First-principles data

Task: estimate the transition-state theory with Eckart tunneling on ωB97M-V//ωB97X-D3(BJ) result for the gas-phase reaction HfCp2Cl2 + Si(OH)(NH2)3 → Hf(OSi(NH2)3)Cp2Cl + HCl (second reactant: a molecular model of a silanol on nitride; surface modeled: silicon nitride) (remark: not checked against measurements; overstated, as the saddle lies below the reactants).
Answer: log₁₀ reaction probability per collision (100 °C, high-pressure limit) -6.0, log₁₀ reaction probability per collision (200 °C, high-pressure limit) -6.3, log₁₀ reaction probability per collision (300 °C, high-pressure limit) -6.5 and log₁₀ reaction probability per collision (400 °C, high-pressure limit) -6.6

Task: estimate the ωB97M-V//ωB97X-D3(BJ) result for the gas-phase dissociative ionization e⁻ + S(O)H2 → H2S⁺ + O + 2 e⁻ (remark: not checked against measurements).
Answer: thermochemical reaction threshold ΔE(0 K) 13.12 eV

Q: What does rev-vdW-DF2 give for AlH2(N(CH3)3)* → AlH2* + N(CH3)3* on Al/Sc-terminated Al3Sc(111) (remark: this method missed its lab check)?
A: The intrinsic activation energy of the surface step, from the adsorbed reactant is 0.64 eV.

Q: What does r2SCAN give for a complex of an interstitial H atom and an As antisite on the Ga site in zinc-blende GaAs in No. 216 (charge state -1) (remark: such values missed their lab check, which had only other elements; one k-point can split like atoms by about 0.3 eV)?
A: The initial-state EB(defective) − EB(pristine) for Ga 2p, averaged over 3 atoms 3.1 Å from the defect center is -0.25 eV, the initial-state EB(defective) − EB(pristine) for Ga 2p, averaged over 4 atoms 4.3 Å from the defect center is -0.24 eV and the initial-state EB(defective) − EB(pristine) for Ga 2p, averaged over 3 atoms 5.2 Å from the defect center is -0.37 eV.

Task: estimate the ωB97M-V//ωB97X-D3(BJ) result for the gas-phase DEA channel InF(NH2)2 + e⁻ → InF(NH2) + NH2⁻ (remark: not checked against measurements).
Answer: thermochemical reaction threshold ΔE(0 K) 2.33 eV

Task: estimate the DD-RSH-CAM result for Ni replacing In in ordered In0.125Al0.875N in No. 8 (alloy with ordered site occupancies).
Answer: d_min(Ni–N), q = +1 1.88 Å, distance of the Ni atom from the lattice site, charge +1 0.04 Å, d_min(Ni–N), q = 0 1.91 Å, distance of the Ni atom from the lattice site, charge 0 0.02 Å, d_min(Ni–N), q = -1 2.01 Å and distance of the Ni atom from the lattice site, charge -1 0.02 Å

Task: estimate the r2SCAN+rVV10//rev-vdW-DF2 result for the reaction Mo((CH3)3CN)2(N(CH3)2)2(g) + 6 H2O2(g) → Mo(s) + 12 CO(g) + 21 H2(g) + 2 N2(g) (remark: this method missed its lab check, putting depositions too far uphill).
Answer: reaction energy (electronic) 7.04 eV, ΔG_rxn (200 °C, each gas at 1 bar) -15.73 eV, ΔG_rxn (300 °C, each gas at 1 bar) -19.44 eV and ΔG_rxn (400 °C, each gas at 1 bar) -23.18 eV

Q: What does scalar-relativistic r2SCAN give for an isolated pair of neutral B and Rh atoms (lowest electronic state found, classical scattering by the repulsive part of the potential, by centre-of-mass energy) (remark: not checked against measurements)?
A: The diffusion cross-section Q⁽¹⁾ at E = 100 eV is 2.25 Å², the diffusion cross-section Q⁽¹⁾ at E = 300 eV is 1.34 Å², the diffusion cross-section Q⁽¹⁾ at E = 1000 eV is 0.620 Å² and the diffusion cross-section Q⁽¹⁾ at E = 3000 eV is 0.269 Å².

Q: What does CCSD(T)//ωB97X-D3(BJ) give for the gas-phase oxidative addition CoCp(CO) + CH4 → CoH(CH3)Cp(CO) (remark: the same calculation in ωB97M-V missed its lab check on transition metals' reaction enthalpies; a large T1 diagnostic; a species has a lower, rearranged form; a species is a high-lying singlet, not what would really form)?
A: The enthalpy change from reactants to products at 298 K is -8.0 kJ mol⁻¹.

Q: What does r2SCAN on HSE06 geometries give for a substitutional Ir atom in diamond cubic Si in No. 227 (charge 0, spin 1/2, about C3v symmetry, nucleus: Si with 4 Si at 2.35 to 2.36 Å, 3.95 Å from the atom with the most spin, mean of 3 alike)?
A: The integrated spin magnetization in the atom's Voronoi volume is 0.045 electrons.

Q: What does PBE0-D3(BJ)//ωB97X-D3(BJ) give for dissociative electron capture by gaseous SbHCl to give SbH + Cl⁻ (remark: not checked against measurements)?
A: The thermochemical reaction threshold ΔE(0 K) is -0.35 eV.

Q: What does HSE06 on r2SCAN+rVV10 geometries give for 2H-MoSe2 (P63/mmc) with Ta on 12.5% of the Mo sites (2.0×10²¹ cm⁻³) (bulk layered crystal, periodic array of neutral dopants, at the undoped r2SCAN+rVV10 lattice, no spin-orbit coupling) (remark: this method missed its lab check)?
A: The optical effective mass m*_opt (undoped host, rigid bands, same hole concentration) is 0.971 m0 and the ħω_p (unscreened, undoped host in the RBA, equal hole density) is 1.69 eV.

Task: estimate the r2SCAN+rVV10//rev-vdW-DF2 result for the reaction TiF* + H* → Ti* + HF* on Al-terminated γ-TiAl(110) (remark: the same calculation in rev-vdW-DF2 missed its lab check; the energy of spin polarization is rev-vdW-DF2's; the saddle is only one stage's, and another may be higher; DFT didn't follow the whole path; the slab's lower magnetic state isn't used; the top lies below the separated reactants or products).
Answer: activation barrier with respect to the separately adsorbed reactants 2.68 eV

Q: What does HSE06 at r2SCAN's lattice give for a complex of Hf replacing Si and C replacing Si in β-Si3N4 (charge -1, C1 but nearly Cs symmetry, local vibrational mode: the only one, mainly a stretch of N-C)?
A: The harmonic frequency is 1294 cm-1.

Q: What does scalar-relativistic Hartree-Fock give for a single gas-phase pair of neutral He and B atoms (pair energy minus the sum of the isolated-atom energies, lowest state found) (remark: not checked against measurements)?
A: The interatomic potential energy U(r) at r = 1.2 Å is 2.489 eV, the interatomic potential energy U(r) at r = 1.3 Å is 1.997 eV, the interatomic potential energy U(r) at r = 1.4 Å is 1.604 eV, the interatomic potential energy U(r) at r = 1.5 Å is 1.279 eV, the interatomic potential energy U(r) at r = 1.6 Å is 1.007 eV and the interatomic potential energy U(r) at r = 1.8 Å is 0.603 eV.

Task: estimate the r2SCAN-D4//ωB97X-D3(BJ) result for the gas-phase dissociative electron attachment e⁻ + MoOCl(NMe2) → MoO(NMe2) + Cl⁻ (remark: not checked against measurements; a ground state's spin is unsure).
Answer: thermochemical reaction threshold ΔE(0 K) 0.90 eV